First-principles data

Compound & Space group & Theory & Electrons per atom (filled shells, Pd 4d) & Band centre from the Fermi level (filled shells, Pd 4d) [eV] & Electrons per atom (filled shells, Cu 3d) & Band centre from the Fermi level (filled shells, Cu 3d) [eV] & Electrons per atom (filled shells, Sn 5s) & Band centre from the Fermi level (filled shells, Sn 5s) [eV] \\
\hline
PdCuSn & I4mm & r2SCAN & 9.4 & -3.37 & 9.8 & -2.95 & 1.5 & -7.72 \\